Computed values

With r2SCAN+rVV10, we obtain for the etch step (*O)3SiF + H(g) → (*O)2SiHF + *O• (H• breaking the Si-O back bond, from the Si side) on amorphous SiO2 (4.1 F nm⁻²) (initial Si site coordination: 1 F at 1.56 Å + 3 O at 1.61/1.62/1.63 Å, A_cell = 1.45 nm²) (remark: this method missed its lab check on barriers; one patch of a glass that a learned potential made; one site of one small amorphous model; semilocal DFT tends to lower or remove radicals' barriers; the surface is metastable, as it has a lower form) an activation barrier (from the adsorbed state) of 2.32 eV, a transition-state energy (relative to the separated reactants) of 2.21 eV, a reverse barrier of 1.22 eV and an overall barrier (largest rise from any state to a later one) of 2.32 eV.

With r2SCAN+rVV10, we obtain for the etch step (*Ge)SiH2F + HCl(g) → *GeH + SiH2ClF(g) (HCl breaking the last Si-Ge back bond) on Ge(111), with one H on each top Ge atom (1.25 nm² cell) (remark: this method missed its lab check on barriers) an activation barrier (from the adsorbed state) of 1.11 eV, a transition-state energy (relative to the separated reactants) of 0.89 eV, a reverse barrier (from the adsorbed products) of 1.77 eV and an overall barrier (largest rise from any state to a later one, desorption included) of 1.11 eV.